{"compound": "amorphous InGaZnO4 of low density (4.75 g/cm³)", "system": "Ga atom (neighbours O at 1.80, 1.85 and 1.90 Å; nearest metal Zn at 2.87 Å; 3.84 Å from the defect) with the most spin in its sphere at an O vacancy holding one H (charge 0; as H on metal; the missing O was bonded to 1 Ga and 3 Zn; nearest metals Ga at 1.6 Å, Zn at 1.8 Å, Zn at 2.2 Å, Zn at 3.7 Å and Zn at 3.8 Å)", "method": "r²SCAN", "remark": "a learned potential made the glass; this form is never the stable one in HSE06", "s-orbital spin population in the atom's PAW sphere [electrons]": 0.087, "n_p↑ − n_p↓ within the atomic PAW sphere [electrons]": 0.095, "local d spin magnetization in the PAW sphere [electrons]": 0.014}